Within GGA-PBEsol, the wurtzite SiGe (10-10) surface (10.1 Å film, hydrogen-capped) is found to have a slab thickness between the outermost non-H nuclei of 7.803 Å and a shortest distance between non-H atoms of 2.382 Å.